Calculations on a Zn atom (bonded to 4 O; to 5 O without the defect; 2.13 Å from the defect) at an O vacancy holding one H (charge -1; as H on metal; the missing O was bonded to 1 Ga and 2 Zn; nearest metals Ga at 1.7 Å, Zn at 1.9 Å, Zn at 2.1 Å, Ga at 3.2 Å and Ga at 3.6 Å) in InGaZnO4 in the amorphous state with LAK on r²SCAN geometries (remark: such values missed their lab check; a learned potential made the glass; it may ionize in a larger cell; metals trap two of the electrons, and in HSE06 such forms are almost never as stable as charge +1) yield a quadrupole coupling C_Q of ⁶⁷Zn of 14.8 MHz.